{"formula": "CH3CH2I* → C2H5* + I* on Ru(0001) precovered with 5.9 CH3/nm²", "case": "1.02 nm² cell", "xc": "optB88-vdW//rev-vdW-DF2", "remark": "the same calculation in rev-vdW-DF2 missed its lab check on clean surfaces' barriers; any barrier to entering the layer is left out", "ETS relative to the gas-phase reactant [eV]": -0.92}
{"formula": "tetragonal TiAl", "sg": "No. 123", "case": "randomly distributed O interstitials, 5.9 per 100 lattice sites", "xc": "GGA-PBEsol", "density [g cm⁻³]": 3.95, "(V − V_perfect)/V_perfect at equal number of lattice sites (uncertainty ≥ 0.5 pp) [%]": 2.2}
{"formula": "cubic Co", "sg": "No. 225", "case": "freestanding nanowire (growth direction [111], diameter 0.47 nm), 10 atoms per repeat", "xc": "GGA-PBEsol", "remark": "partly reconstructed from the ideal cut; a lower magnetic state may have been missed", "largest atomic moment, m_max [μB]": 1.90, "lowest signed atom-resolved magnetic moment (positive along the largest moment) [μB]": 1.82, "signed sum of atomic magnetic moments in the 10-atom cell [μB]": 18.66}
{"formula": "cubic Cu", "sg": "No. 225", "case": "step kink (step edge ∥ [011]) on the (100) surface, unreconstructed, from the vicinal (11 -2 1) surface with kinks 7.6 Å apart and terraces 9.3 Å wide", "xc": "LDA on rescaled PBEsol geometries", "remark": "the same calculation in r2SCAN+rVV10 missed its lab check; not converged with the slab's thickness or the k-mesh", "estimated mean separation of thermally excited kinks (25 °C, independent-kink approximation) [nm]": 44, "estimated mean separation of thermally excited kinks (200 °C, independent-kink approximation) [nm]": 5.3}
{"formula": "α-AlF3(01-12) with one extra AlF3 formula unit", "case": "reaction Al(CF3COO)2* + F* → AlF(CF3COO)2(g) at the added Al atom (originally bonded to 5 F), 1.92 nm² cell", "xc": "r2SCAN+rVV10", "remark": "not checked against measurements", "etch product desorption energy [eV]": 4.54}
{"formula": "β-Si3N4(0001) with 6.0 NH2 and 6.0 NH per nm²", "case": "band of the antisymmetric N-H stretch of NH2 bonded to Si (one mode per cell) at the reacting site after the step N-H* + HfI4 → N-HfI3* + HI, 1.5 nm² cell", "xc": "GGA-PBEsol", "remark": "not checked against measurements; the product may have lower forms", "IR intensity per cell from the dynamic dipole normal to the surface [km/mol]": 2.3}
{"formula": "amorphous In-Ga mixed oxide with a molar In-to-Ga ratio of 1:1", "case": "In atom (bonded to 5 O; 3.51 Å from the defect) at interstitial H (charge -1; as a hydroxyl; nearest metals Ga at 2.3 Å, Ga at 2.6 Å, In at 2.6 Å, In at 2.9 Å and Ga at 3.1 Å)", "xc": "r²SCAN", "remark": "such values missed their lab check, which had only other elements; a learned potential made the glass; metals trap two of the electrons, and in HSE06 such forms are almost never as stable as charge +1; includes a lasting rearrangement of the glass", "¹¹⁵In quadrupole coupling C_Q (eQV_zz/h) [MHz]": 268, "η (EFG)": 0.68}
{"formula": "homogeneous gas-phase protolytic reaction between GeH4 and PH3 producing GeH3PH2 and H2", "xc": "PBE0-D3(BJ)//ωB97X-D3(BJ)", "ΔHr(T = 298 K) [kJ mol⁻¹]": -11.4}
{"formula": "amorphous In-Ga-Zn oxide (In:Ga:Zn = 2:3:1)", "case": "O atom (bonded to 1 In and 2 Ga; 2.92 Å from the defect) at an O vacancy holding two H (charge +2; as one H on metal and a hydroxyl; the missing O was bonded to 1 In and 2 Ga; nearest metals Ga at 1.8 Å, In at 2.2 Å, Ga at 2.5 Å, Ga at 3.4 Å and Ga at 3.8 Å)", "xc": "r²SCAN", "remark": "such values missed their lab check; a learned potential made the glass", "¹⁷O quadrupole coupling C_Q (eQV_zz/h) [MHz]": 5.91, "η (EFG)": 0.34}
{"formula": "O-covered Ir(111) (0.25 ML, fcc sites, 2×2)", "case": "surface Ir atom (bonded to 9 Ir, and to O of the adsorbate; 1.2 Å below the adsorbate-free surface's top heavy atom; one of 3 alike) beside intact adsorbed Ti(OMe)4, coverage 0.98 per nm²", "xc": "PBEsol ΔSCF on r2SCAN+rVV10 geometries", "remark": "its lab check passed, but had no case like this; a bond of the surface opens", "Ir 4f7/2 core-level binding energy relative to EF (calibrated against one experimental peak) [eV]": 60.77, "ΔEB(Ir 4f7/2) relative to the substrate line [eV]": -0.04}
{"formula": "surface reaction AlH(CH3)2Cl(ads) + RuCl3(ads) → Ru(CH3)Cl3(ads) + AlH(CH3)Cl(ads) on Al/Ru-terminated RuAl(110)", "xc": "rev-vdW-DF2", "remark": "this method puts whole depositions too far uphill", "energy change of the surface reaction, each species adsorbed on its own [eV]": -1.19}
{"formula": "a single Cu adatom on one layer of pseudomorphic Ru on Ta(110)", "xc": "GGA-PBEsol", "remark": "not checked against measurements; the clean slab's structure differs between functionals; the added element's arrangement is assumed", "activation barrier for atomic exchange between the adatom and the surface layer [eV]": 0.570}
{"formula": "excess B atom in non-crystalline Ti42Si8N50", "case": "relaxed from the largest voids, mean over sites", "xc": "r²SCAN", "remark": "this method missed its lab check; a learned potential made the glass; other atoms move most in some hops; some hops don't start from their lowest state; single hops understate the barrier to diffusion", "lowest barrier for a single hop [eV]": 1.33, "solution energy at the saddle point of the lowest-barrier hop, relative to bulk B [eV]": 1.57}
{"formula": "F-terminated amorphous SiO2 (4.1 F nm⁻²)", "case": "C atom (bonded to 3 H and C; one of 4 alike) of intact adsorbed Hf(NEtMe)4, coverage 0.69 per nm²", "xc": "r2SCAN ΔSCF on r2SCAN+rVV10 geometries", "remark": "not checked against measurements; one small patch, and a learned potential made the glass; the surface is metastable, as it has a lower form", "C 1s binding energy shift relative to C bonded to 3 H and one C in gas-phase Hf(NEtMe)4 [eV]": 0.46, "initial-state contribution to the C 1s core-level shift relative to C bonded to 3 H and C in gaseous Hf(NEtMe)4 [eV]": 0.98, "screening contribution to the C 1s CLS relative to gas-phase TEMAHf (C bonded to 3 H and C) [eV]": -0.52}
{"formula": "amorphous Ga-Zn mixed oxide with a molar Ga-to-Zn ratio of 1:5", "case": "O atom (bonded to 1 Ga and 2 Zn; to 1 Ga and 3 Zn without the defect; 2.85 Å from the defect) at an O vacancy holding two H (charge 0; as two H on metals; the missing O was bonded to 1 Ga and 3 Zn; nearest metals Ga at 1.8 Å, Zn at 2.0 Å, Zn at 2.7 Å, Zn at 2.8 Å and Zn at 3.1 Å)", "xc": "r²SCAN", "remark": "not checked against measurements; a learned potential made the glass; with the core hole its sign may differ", "O 1s binding energy shift without final-state effects, relative to the O average in the defect-free film [eV]": -0.21, "initial-state ΔBE(O 1s) vs. the same atom without the defect [eV]": -0.09}
{"formula": "reaction Ti(CH3CH(CH3)O)4* → TiO(CH3CH(CH3)O)3* + CH3CHCH3* on N/Ti-terminated TiN(100)", "xc": "harmonic transition-state theory on rev-vdW-DF2", "remark": "this method missed its lab check on barriers", "log₁₀ of the forward rate constant kf (s⁻¹) at 200 °C": 2.6, "log₁₀ of the forward rate constant kf (s⁻¹) at 300 °C": 4.6, "log₁₀ of the forward rate constant kf (s⁻¹) at 400 °C": 6.0, "log10 of the reverse rate coefficient in s⁻¹ per surface site at 300 °C, for unit coverages of the reacting species": 0.3, "log10 of the reaction probability per gas-surface collision at 300 °C": 0.0}
{"formula": "clean m-ZrO2(-111)", "case": "intact adsorbed SiH4, coverage 0.75 per nm²", "xc": "r2SCAN on r2SCAN+rVV10 geometries", "remark": "at best metastable, as a reacted form is lower", "adsorbate-induced vacuum level shift relative to the adsorbate-free surface [eV]": 0.33}
{"formula": "reaction AlCl3* → AlCl2* + Cl* on Al-terminated θ-CuAl2(001) precovered with 1.1 iPr-amd per nm²", "case": "1.83 nm² cell, iPr-amd: N,N'-diisopropylacetamidinate", "xc": "optB88-vdW//rev-vdW-DF2", "remark": "the same calculation in rev-vdW-DF2 missed its lab check on clean surfaces' barriers", "intrinsic activation energy of the surface step, from the adsorbed reactant [eV]": 0.26, "ETS relative to the gas-phase reactant [eV]": -1.90}
{"formula": "amorphous In-Zn mixed oxide with a molar In-to-Zn ratio of 1:2", "case": "O atom (bonded to 2 In and 2 Zn; 3.19 Å from the defect) at interstitial H (charge -1; as a hydroxyl; nearest metals Zn at 2.4 Å, In at 2.5 Å, Zn at 2.6 Å, In at 2.7 Å and Zn at 2.7 Å)", "xc": "HSE06 on r2SCAN geometries", "remark": "such values missed their lab check; a learned potential made the glass; it may ionize in a larger cell; metals trap two of the electrons, and in HSE06 such forms are almost never as stable as charge +1", "¹⁷O quadrupole coupling C_Q (eQV_zz/h) [MHz]": 2.19}
{"formula": "GeSe glass", "case": "reaction Ge-Se + CH3OH → Ge-OCH3 + H-Se of one molecule with one Ge-Se bond, at one 2.42 Å bond picked as typical, with the attacked Ge bonded to 3 Se and 1 Ge, and the leaving Se to 2 Ge at an angle of 93° to the bond", "xc": "rev-vdW-DF2 on r2SCAN+rVV10 geometries", "remark": "not checked against measurements; a learned potential made the glass", "pre-reaction complex (PRC) formation energy from the free gas molecule and the empty glass host [eV]": 1.06}
{"formula": "Zn2SnO4 (P4122) with 12.5% of the Sn sites occupied by Ta (1.5×10²¹ cm⁻³)", "case": "periodic array of neutral dopants, at the undoped r2SCAN lattice, no spin-orbit coupling", "xc": "TASK on r2SCAN geometries", "remark": "the same calculation in HSE06 missed its lab check", "height of the Fermi level above the valence band top [eV]": 4.196, "energy upshift ΔE of the fundamental absorption edge [eV]": 1.302, "optical effective mass of electrons m*_opt [m_0]": 0.597, "ħω_p [eV]": 1.89}
{"formula": "bare Mo(110)", "case": "band of the in-plane vibration of H bonded to three Mo (the lower in wavenumber of 2 such; one mode per cell) at the reacting site after the step aniline → NHPh* + H* (aniline dissociates at a bond to H), 1.1 nm² cell", "xc": "r2SCAN+rVV10", "remark": "such values missed their lab check in r2SCAN+rVV10; the product may have lower forms", "harmonic normal-mode frequency [cm-1]": 790, "harmonic wavenumber after deuteration (H → D) [cm-1]": 561}
{"formula": "In-Ga-Zn oxide (amorphous, 5:1:6 metal atomic ratio)", "case": "H atom (neighbours Zn at 1.64 Å (which has 3 O), Zn at 1.74 Å (3 O); nearest O at 2.65 and 2.88 Å) at an O vacancy holding one H (charge +1; as H on metal; the missing O was bonded to 1 In and 2 Zn; nearest metals Zn at 1.9 Å, Zn at 2.0 Å, In at 2.3 Å, Zn at 2.8 Å and Zn at 3.1 Å)", "xc": "r²SCAN", "remark": "such values missed their lab check, which had only other elements; a learned potential made the glass; includes a lasting rearrangement of the glass", "quadrupolar coupling C_Q(²H) [MHz]": 0.072, "η (EFG)": 0.25}
{"formula": "F ingress at the Si-terminated (110) face of Mo3Si", "case": "the most weakly bound atom of an adsorbed layer of 10.3 F atoms/nm² (7 per cell), with the others left on the surface, from its most stable site on the surface to that up to 2.15 Å deep", "xc": "r2SCAN+rVV10 on rescaled rev-vdW-DF2 geometries", "remark": "not checked against measurements; metastable, as a structure with another adatom moved lies lower; the saddle leads to a state with another adatom moved", "ZPE-uncorrected overall barrier [eV]": 5.23}